Simulation summary

WC predicts that WC-type zirconium monotelluride has a density of electronic states g(E) within roughly 0.2 eV on either side of the Fermi level of 0.157 states/eV per atom and a ⟨vF⟩ of 2.880 10⁵ m/s. r2SCAN predicts that Pt3Hg5 (Cmmm) (on the lattice of Pt3Ag5) (remark: doubtful) has a density of electronic states g(E) within roughly 0.2 eV on either side of the Fermi level of 0.263 states/eV per atom. LDA gives BiCGa (R-3m) a density of electronic states g(E) within roughly 0.2 eV on either side of the Fermi level of 0.484 states/eV per atom. BEEF-vdW gives ReSSe (Cm) a density of electronic states g(E) within roughly 0.2 eV on either side of the Fermi level of 0.265 states/eV per atom. LDA gives Ag2Al4IrPt (P4mm) (-1.5% uniaxial strain along [100]) a density of electronic states g(E) within roughly 0.2 eV on either side of the Fermi level of 0.307 states/eV per atom. BLYP gives IrNi2PtTi2Tl2 (P-4m2) a density of electronic states g(E) within roughly 0.2 eV on either side of the Fermi level of 0.925 states/eV per atom. r2SCAN+rVV10 gives BrNiTe (R3m) (on the lattice of RhTeBr) a density of electronic states g(E) within roughly 0.2 eV on either side of the Fermi level of 0.447 states/eV per atom, a ⟨vF⟩ of 3.743 10⁵ m/s, a near-EF spin polarization of 99.88 % and a largest single-site spin moment (m_max) of 0.924 Bohr magnetons. vdW-DF2 predicts that V3Ni (Pm-3n) has a density of electronic states g(E) within roughly 0.2 eV on either side of the Fermi level of 1.512 states/eV per atom.